Simulation summary

r²SCAN gives Ba₃LaO₄ (space group C2/m, no. 12) a density of states within about 0.4 eV of the Fermi energy of 0.230 states/eV per atom.
vdW-DF3-opt2 gives Li₆OTe₂ (space group P3̄m1, no. 164) a calculated direct band gap of 1.643 eV.
r²SCAN predicts that Hf₂GaC (space group P6₃/mmc, no. 194) has a frequency of the lowest Γ-point optical mode (negative values denote imaginary frequencies) of 53.62 cm^-1.
r²SCAN predicts that half-Heusler LiAlGe has a calculated direct band gap of 1.958 eV.